Computed values

rhombohedral Sr2Rh3Al in R-3m by hybrid DFT (HSE06) (remark: doubtful: it includes the strain energy of another functional's geometry) => formation energy -0.6 eV atom⁻¹
trigonal Te4As3PI4 in P3m1 by DFT (LDA) => formation energy -0.3 eV atom⁻¹